compound & case & theory & remark & quadrupole coupling C_Q of ¹⁷O [MHz] & field-gradient asymmetry η \\
\hline
a-InGaZnO$_4$ & O atom (bonded to 2 In and 1 Ga; 3.35 Å from the defect) at an O vacancy (charge +2; the missing O was bonded to 2 In and 1 Zn; nearest metals In at 1.9 Å, In at 2.3 Å, Zn at 2.4 Å, Ga at 3.4 Å and Ga at 3.5 Å) & r²SCAN & such values missed their lab check; a learned potential made the glass; includes a lasting rearrangement of the glass & 4.34 & 0.42 \\